DFT results

Calculations on Y$_{2}$TeO$_{6}$ [P321, trigonal] with r2SCAN+SOC yield a spin splitting of the valence band of 0.00 meV and a SOC-induced conduction-band spin splitting of 0.00 meV.

Calculations on RbZn$_{2}$BO$_{3}$Br$_{2}$ [R32, rhombohedral] with r2SCAN+SOC yield a spin splitting of the valence band of 0.00 meV and a SOC-induced conduction-band spin splitting of 0.00 meV.